At the transition-state theory on optB88-vdW//r²SCAN+rVV10 level, HfCl4 adsorbed on a full inhibitor layer of thiophene (bound by thiophene → C4H3S* + ½ H2; 4.7 per nm²) on Cu (111), bare (1.48 nm² supercell) (remark: not checked against measurements; with estimated vibrations) shows a Arrhenius activation energy of molecular desorption (250 °C) of 0.44 eV, a log10 of the rate constant of molecular desorption in s⁻¹ (150 °C) of 11.6 and a log10 of the rate constant of molecular desorption in s⁻¹ (250 °C) of 12.6.
At the transition-state theory on HSE06-D3(BJ)//r²SCAN+rVV10 level, tricarbonyl(trimethylenemethane)ruthenium adsorbed on a full inhibitor layer of aniline (bound by aniline → aniline*; 3.3 per nm²) on amorphous HfO2 slab terminated by 6.7 F per nm² (1.19 nm² supercell) (remark: not checked against measurements; one patch of a glass that a learned potential made; the slab has a lower form; with estimated vibrations) shows a Arrhenius activation energy of molecular desorption (250 °C) of 0.51 eV, a log10 of the rate constant of molecular desorption in s⁻¹ (150 °C) of 11.5 and a log10 of the rate constant of molecular desorption in s⁻¹ (250 °C) of 12.7.